Simulation summary

free-standing (101) slab of polar orthorhombic (Pca21) Hf0.5Zr0.5O2 with 8 cation layers, polar axis c, Hf and Zr in alternate planes, with 1 × (O replaced by N on the positive face and O replaced by F on the negative face) per 37 Å² cell
functional: r2SCAN+rVV10
remark: not checked against measurements
mean QTAIM charge of the cations in cation plane 7 from the surface at the positive end of the polarization: 2.67 e
mean QTAIM charge of the cations in cation plane 8 from the surface at the positive end of the polarization: 2.63 e

free-standing (100) slab of tetragonal (P42/nmc) ZrO2 with 8 cation layers, HF adsorbed on both surfaces at 3 per 37 Å² each, indexed to lattice parameters 3.6, 3.6 and 5.2 Å
functional: r2SCAN+rVV10
remark: not checked against measurements; it may have no barrier to the lower form; sensitive to the arrangement of H; only metastable
mean Bader charge of the cations in cation layer 7 from the higher-vacuum-level face: 2.70 e
mean Bader charge of the cations in cation layer 8 from the higher-vacuum-level face: 2.72 e

free-standing (101) slab of polar orthorhombic (Pca21) HfO2 with 8 cation layers, 1 by 2 cell, polar axis c, positive face takes up 3 OH⁻ and negative face an equal number of H⁺ per 73 Å² cell
functional: r2SCAN+rVV10
remark: not checked against measurements
mean QTAIM charge of the cations in cation plane 7 from the surface at the positive end of the polarization: 2.65 e
mean QTAIM charge of the cations in cation plane 8 from the surface at the positive end of the polarization: 2.60 e